{"compound": "amorphous In-Ga-Zn-O (In:Ga:Zn = 1:1:4)", "system": "Zn atom (neighbours O at 1.90, 1.92, 1.99 and 2.13 Å; nearest metal Zn at 2.83 Å; 2.36 Å from the defect) at interstitial H (charge +1; as a hydroxyl; nearest metals Zn at 2.3 Å, Zn at 2.4 Å, Zn at 2.4 Å, Zn at 2.6 Å and Zn at 2.7 Å)", "method": "LAK on r2SCAN geometries", "remark": "such values missed their lab check; a learned potential made the glass; includes a lasting rearrangement of the glass; the sign means little, as η is near 1", "quadrupole coupling C_Q of ⁶⁷Zn [MHz]": 27.4, "field-gradient asymmetry η": 0.92}
{"compound": "low-density a-InGaZnO4 model with ρ = 5.53 g·cm⁻³", "system": "Zn atom (with a share of the trapped electrons; neighbours O at 1.88, 2.14 and 2.14 Å; nearest metal In at 2.60 Å; 3.89 Å from the defect) at an O vacancy holding one H (charge -1; as H on metal; the missing O was bonded to 1 In and 2 Ga; nearest metals Ga at 1.6 Å, In at 2.3 Å, Ga at 2.6 Å, Zn at 3.5 Å and Ga at 3.5 Å)", "method": "r²SCAN", "remark": "such values missed their lab check; a learned potential made the glass; metals trap two of the electrons, and in HSE06 such forms are almost never as stable as charge +1; includes a lasting rearrangement of the glass", "quadrupole coupling C_Q of ⁶⁷Zn [MHz]": -29.8, "field-gradient asymmetry η": 0.20}
{"compound": "amorphous indium zinc oxide with an atomic In:Zn ratio of 1:3", "system": "Zn atom (bonded to 4 O; 3.37 Å from the defect) at an O vacancy holding one H (charge -1; as H on metal; the missing O was bonded to 1 In and 3 Zn; nearest metals In at 1.4 Å, Zn at 1.8 Å, Zn at 2.1 Å, Zn at 2.7 Å and Zn at 3.3 Å)", "method": "r²SCAN", "remark": "such values missed their lab check; a learned potential made the glass; it may ionize in a larger cell; metals trap two of the electrons, and in HSE06 such forms are almost never as stable as charge +1", "quadrupole coupling C_Q of ⁶⁷Zn [MHz]": 18.9, "field-gradient asymmetry η": 0.68}
{"compound": "amorphous In-Ga-Zn oxide (In:Ga:Zn = 1:1:2)", "system": "Zn atom (bonded to 4 O; 3.28 Å from the defect) at an O vacancy (charge 0; the missing O was bonded to 2 In and 2 Zn; nearest metals Zn at 1.7 Å, In at 2.2 Å, In at 2.6 Å, Zn at 3.0 Å and Ga at 3.1 Å)", "method": "LAK on r2SCAN geometries", "remark": "such values missed their lab check; a learned potential made the glass", "quadrupole coupling C_Q of ⁶⁷Zn [MHz]": -14.3}
{"compound": "amorphous In-Ga-Zn oxide (In:Ga:Zn = 1:3:6)", "system": "Zn atom (with a share of the trapped electrons; neighbours O at 1.97, 2.00 and 2.01 Å; nearest metal Zn at 2.60 Å; 3.12 Å from the defect) at an O vacancy holding one H (charge -1; as H on metal; the missing O was bonded to 1 Ga and 3 Zn; nearest metals Ga at 1.7 Å, Zn at 2.0 Å, Zn at 2.7 Å, Zn at 3.1 Å and Zn at 3.2 Å)", "method": "r²SCAN", "remark": "such values missed their lab check; a learned potential made the glass; it may ionize in a larger cell; metals trap two of the electrons, and in HSE06 such forms are almost never as stable as charge +1", "quadrupole coupling C_Q of ⁶⁷Zn [MHz]": -8.0, "field-gradient asymmetry η": 0.46}
{"compound": "amorphous In-Ga-Zn-O (In:Ga:Zn = 1:2:1)", "system": "Zn atom (bonded to 4 O; 3.41 Å from the defect) at an O vacancy (charge 0; the missing O was bonded to 3 Ga; nearest metals Ga at 1.6 Å, Ga at 1.6 Å, Ga at 2.4 Å, Ga at 3.2 Å and Zn at 3.4 Å)", "method": "HSE06 on r2SCAN geometries", "remark": "such values missed their lab check; a learned potential made the glass", "quadrupole coupling C_Q of ⁶⁷Zn [MHz]": -14.9}
{"compound": "amorphous In-Ga-Zn oxide (In:Ga:Zn = 5:1:3)", "system": "Zn atom (bonded to 4 O; 3.27 Å from the defect) at an O vacancy (charge 0; the missing O was bonded to 2 In and 1 Zn; nearest metals In at 1.4 Å, In at 2.1 Å, Zn at 2.2 Å, In at 3.2 Å and Zn at 3.3 Å)", "method": "r²SCAN", "remark": "such values missed their lab check; a learned potential made the glass", "quadrupole coupling C_Q of ⁶⁷Zn [MHz]": -18.2, "field-gradient asymmetry η": 0.78}
{"compound": "amorphous In-Ga-Zn-O (In:Ga:Zn = 3:1:2)", "system": "Zn atom (bonded to 4 O; 2.51 Å from the defect) at an O vacancy (charge +2; the missing O was bonded to 1 In and 3 Zn; nearest metals Zn at 2.2 Å, In at 2.3 Å, Zn at 2.5 Å, Zn at 2.5 Å and Zn at 3.4 Å)", "method": "LAK on r2SCAN geometries", "remark": "such values missed their lab check; a learned potential made the glass", "quadrupole coupling C_Q of ⁶⁷Zn [MHz]": 36.0}
{"compound": "amorphous indium zinc oxide with an atomic In:Zn ratio of 1:5", "system": "Zn atom (bonded to 3 O; to 4 O without the defect; 2.76 Å from the defect) at an O vacancy holding one H (charge +1; as H on metal; the missing O was bonded to 1 In and 3 Zn; nearest metals Zn at 1.9 Å, Zn at 2.0 Å, In at 2.4 Å, Zn at 2.8 Å and Zn at 3.1 Å)", "method": "LAK on r2SCAN geometries", "remark": "such values missed their lab check; a learned potential made the glass", "quadrupole coupling C_Q of ⁶⁷Zn [MHz]": 48.5}
{"compound": "amorphous In-Ga-Zn-O (In:Ga:Zn = 2:1:2)", "system": "Zn atom (bonded to 5 O; 3.98 Å from the defect) at an O vacancy (charge 0; the missing O was bonded to 2 In and 2 Zn; nearest metals Zn at 1.8 Å, In at 1.9 Å, Zn at 2.2 Å, In at 2.5 Å and In at 2.9 Å)", "method": "LAK on r2SCAN geometries", "remark": "such values missed their lab check; a learned potential made the glass; it may ionize in a larger cell", "quadrupole coupling C_Q of ⁶⁷Zn [MHz]": 11.8}
{"compound": "amorphous In-Ga-Zn-O (In:Ga:Zn = 2:1:1)", "system": "Zn atom (bonded to 4 O; 3.01 Å from the defect) at interstitial H (charge +1; as a hydroxyl; nearest metals Zn at 2.6 Å, In at 2.6 Å, In at 2.6 Å, Zn at 3.0 Å and Ga at 3.0 Å)", "method": "LAK on r2SCAN geometries", "remark": "such values missed their lab check; a learned potential made the glass", "quadrupole coupling C_Q of ⁶⁷Zn [MHz]": -25.1}
{"compound": "amorphous In-Ga-Zn-O (In:Ga:Zn = 5:1:6)", "system": "Zn atom (bonded to 5 O at 2.02 to 2.12 Å), sample 3, generated by quenching, no defect introduced", "method": "r2SCAN with semicore states", "remark": "such values missed their lab check; a learned potential made the glass", "quadrupole coupling C_Q of ⁶⁷Zn [MHz]": 12.2}